Computed values

* c-C(CH)CHCHCHCH/Ir(111): RPBE//rev-vdW-DF2 (remark: the same calculation in rev-vdW-DF2 missed its lab check) E_f (vs. CH4(g), H2(g)) 7.53 eV
* bare Cu(111), pentakis(dimethylamido)tantalum adsorbed, 0.88 nm² cell: transition-state theory on r2SCAN+rVV10 (remark: crowded by its periodic images) Arrhenius activation energy for molecular desorption (250 °C) 1.30 eV, log₁₀ of the Arrhenius prefactor for desorption of the intact molecule, in s⁻¹, at 250 °C 18.3, log10 k_des (k_des in s⁻¹) for desorption of the intact molecule at 150 °C 2.8, log10 k_des (k_des in s⁻¹) for desorption of the intact molecule at 250 °C 5.8, log10 k_des (k_des in s⁻¹) for desorption of the intact molecule at 350 °C 7.8, log10 k_des (k_des in s⁻¹) for desorption of the intact molecule at 450 °C 9.2
* underdense amorphous InGaZnO4 of density 5.24 g/cm³, Zn atom (bonded to 5 O at 2.00 to 2.27 Å) (the lower in coupling of 2 such), no defects, quench #6: r2SCAN with semicore states (remark: such values missed their lab check; a learned potential made the glass) ⁶⁷Zn C_Q -11.0 MHz
* SiO2 on 4H-SiC(0001) and (000-1), Si atom (bonded to 1 N at 1.67 Å and 3 C at 1.89 to 1.90 Å; bonded to the added N; 5.7 Å into the 4H-SiC from the interface at the Si face (0001) of 4H-SiC) at a C vacancy with 3 N in place of 3 Si beside it (charge -3; 3.8 Å into the 4H-SiC from the interface at the Si face (0001) of 4H-SiC) in a stack: PBEsol ΔSCF on HSE06 geometries (remark: atoms' shifts narrowly missed their lab check; one small model of the interface; includes a wider rearrangement of the stack; atoms move off their sites; the frozen core made Si's shifts 12% too large in test molecules) Si 2p BE shift vs. the same atom without the defect -0.95 eV, initial-state term of ΔE_B(Si 2p) relative to the same atom in the defect-free model -1.04 eV, final-state contribution to the Si 2p core-level shift relative to the same atom without the defect 0.09 eV